monoclinic AlSc2Ge (P21/m) / r2SCAN / average partial charge on scandium by Bader partitioning: 1.45 e / average partial charge on aluminum by Bader partitioning: -0.54 e / average partial charge on germanium by Bader partitioning: -2.36 e
Ba6S5F (C2/m) / r2SCAN+rVV10 / average partial charge on barium by Bader partitioning: 1.40 e / average partial charge on sulfur by Bader partitioning: -1.50 e / average partial charge on fluorine by Bader partitioning: -0.90 e
triclinic AlGa2Zn6 (P-1) / r2SCAN / average partial charge on zinc by Bader partitioning: -0.03 e / average partial charge on gallium by Bader partitioning: -0.29 e / average partial charge on aluminum by Bader partitioning: 0.73 e
Sr2Fe2OS2F2 (I4/mmm) / r2SCAN / average partial charge on strontium by Bader partitioning: 1.64 e / average partial charge on iron by Bader partitioning: 1.19 e / average partial charge on oxygen by Bader partitioning: -1.35 e / average partial charge on sulfur by Bader partitioning: -1.30 e / average partial charge on fluorine by Bader partitioning: -0.86 e